Simulation summary

ordered CdSn<sub>0.5</sub>Ge<sub>0.5</sub>As<sub>2</sub> in I-4, absolute temperature 600 K | r2SCAN+rVV10 | median mean free path of heat carriers: 94 nm | median speed of heat-carrying phonons: 2.1 km/s | median relaxation time of heat-carrying phonons: 44 ps
NbLi<sub>3</sub>O<sub>4</sub> in P2/c, electron transport | r2SCAN + spin-orbit coupling | S (600 K, doping 1e+18 cm⁻³): -752 uV/K | S (600 K, doping 1e+19 cm⁻³): -554 uV/K | S (600 K, doping 1e+20 cm⁻³): -359 uV/K | S (600 K, doping 1e+21 cm⁻³): -180 uV/K
Mg<sub>5</sub>CaS<sub>6</sub> in C2/m | DFT-HSE06 | high-frequency dielectric constant: 4.91 | refractive index (RI): 2.22 | birefringence δ: 0.002 | normal-incidence reflectance below the band gap: 0.143 | electronic polarisability: 30.0 Å³ per formula unit
LaBaON in Pca2<sub>1</sub>, absolute temperature 300 K | DFT-r2SCAN | upper cut-off frequency enclosing 50% of the integrated spectral thermal conductivity κ(ω): 49 1/cm | upper cut-off frequency enclosing 90% of the integrated spectral thermal conductivity κ(ω): 110 1/cm
Cr23C6-type Al<sub>3</sub>Ni<sub>20</sub>B<sub>6</sub> | DFT-r2SCAN (remark: without LO-TO splitting) | highest Γ-point phonon frequency: 581 1/cm
BaAg2F8 in I-4 | DFT-r2SCAN | total (electronic + ionic) dielectric constant: 6
LaCoTeO6 in P312, at 300 K | r2SCAN+U | phonon frequency below which 50% of the heat is carried for a grain size of 100 nm: 88 1/cm | phonon frequency below which 90% of the heat is carried for a grain size of 100 nm: 306 1/cm
ErMn2O5 in Pbam | r2SCAN+U | square root of the per-axis mean-square displacement (MSD) of Er at 0 K: 0.029 Å | square root of the per-axis mean-square displacement (MSD) of Mn at 0 K: 0.035 Å | square root of the per-axis mean-square displacement (MSD) of O at 0 K: 0.052 Å